Crystal, System, Functional, Remark, "Vacuum level shift relative to the unmodified surface, referenced to the electrostatic potential deep in the slab [eV]"
"initially bare anatase TiO2(001), after adsorbing 3.1 HCl per nm²", 1.28 nm² cell, HSE06//r2SCAN+rVV10, "a rebuilt layer, which a real surface needn't reach; the starting surface has a lower form", 1.15